Simulation summary

KTaO3 (Pm-3m), cubic perovskite, (001)[110] shear, remaining stress components relaxed
functional: HSE06 on r2SCAN geometries
remark: the same calculation in r2SCAN missed its lab check; in r2SCAN an instability sets in before the peak
theoretical strength in shear τth (estimated at the strain of the r²SCAN stress peak): 40.4 GPa

TaN (P-62m), Fe on Ta's site, the lowest of the inequivalent sites
functional: DFT-r2SCAN
remark: not checked against measurements; may not be converged with the cell's size
Fe impurity formation energy, referenced to bulk Fe and bulk Ta: 2.39 eV

Mo(CO)6 adsorbed on Si-terminated tetragonal MoSi2(112) precovered with 4.8 H per nm², 1.65 nm² cell
functional: rev-vdW-DF2
remark: this method missed its lab check on clean surfaces
ΔE_ads (negative for stable adsorption): -0.46 eV

Y at the Σ7 symmetric tilt grain boundary with [0001] tilt axis and (21-30) boundary plane in hcp Ru, substitutional at the most open Ru site, one solute per 0.61 nm²
functional: DFT-r2SCAN
remark: this method missed its lab check
impurity segregation energy with respect to the substitutional position in bulk Ru (negative = attractive): -3.28 eV

gaseous BHCl2, name: dichloroborane
functional: G0W0@ωB97X-D3(BJ)//ωB97X-D3(BJ)
binding energy of occupied level 1 counted down from the HOMO, degenerate levels counted once: 12.1 eV
binding energy of occupied level 2 counted down from the HOMO, degenerate levels counted once: 12.4 eV
binding energy of occupied level 3 counted down from the HOMO, degenerate levels counted once: 13.7 eV
binding energy of occupied level 4 counted down from the HOMO, degenerate levels counted once: 15.1 eV
binding energy of occupied level 5 counted down from the HOMO, degenerate levels counted once: 15.4 eV
binding energy of occupied level 6 counted down from the HOMO, degenerate levels counted once: 18.0 eV

diamond cubic Si (Fd-3m), Au on Si's site next to interstitial Mn, charge -1, spin 5/2, about C3v symmetry, nucleus: Si with 3 Si at 2.32 Å and 1 Au at 2.33 Å, 4.84 Å from the atom with the most spin
functional: DFT-HSE06
remark: sensitive to the k-mesh; the isotropic part lacks core polarization
weakest principal silicon-29 hyperfine coupling: 4.04 MHz
²⁹Si A-tensor principal component of second-largest magnitude: 4.04 MHz
largest-magnitude principal component of A(²⁹Si): 4.42 MHz

tetragonal BaTiO3 (P4mm), Sr on Ti's site
functional: DFT-HSE06
remark: the perfect host is probably unstable at 0 K
nearest-neighbour Sr–O distance, charge state 0: 2.27 Å
Sr off-site displacement, q = 0: 0.24 Å
nearest-neighbour Sr–O distance, charge state -2: 2.26 Å
Sr off-site displacement, q = -2: 0.08 Å

cubic Y2O3 (Ia-3), (N_{O} + V_{Y}) complex, charge -3, spin 1/2, on the Y site with 6 O at a mean 2.28 Å, about C1 symmetry, nucleus: Y with 5 O at 2.12 to 2.40 Å and 1 N at 2.31 Å, 2.31 Å from the atom with the most spin
functional: PBEsol on HSE06 geometries
spin-up minus spin-down electron count in the atom's Voronoi cell: 0.009 electrons